Simulation summary

Crystal, Space group, Case, Method, Remark, Result
ordered Ga0.5Al0.5N, No. 156, hydrogen interstitial defect, HSE06, -, charge-state transition level (1+/1-) referenced to the VBM 2.77 eV; charge-state transition level (1+/1-) under the CBM 1.44 eV
ordered CdSe0.25S0.75, No. 31, "lithium substitutional on cadmium, on the 2a site, fractional coordinates 0, 0.16, 0", DD-RSH-CAM, further charges may be stable, charge-state transition level (1+/1-) referenced to the VBM 0.60 eV; charge-state transition level (1+/1-) under the CBM 2.02 eV
Nb3MoO8, No. 8, -, r²SCAN, -, cell volume per atom 13.3 Å3/atom
Hg2CdZnS4, No. 121, mercury-on-cadmium antisite, DD-RSH-CAM, further charges may be stable, charge-state transition level (2+/0) referenced to the VBM 0.22 eV; charge-state transition level (2+/0) under the CBM 1.51 eV